Simulation summary

DFT-LDA run on Ge₂As₂Te₅ (P3̄m1), ordered P3̄m1 structure with 0% unlike-atom pairs (remark: doubtful: it includes the strain energy of another functional's geometry) finished: energy measured from that of the P3̄m1 ordering with an unlike-pair fraction of 29% = 26.88 meV per atom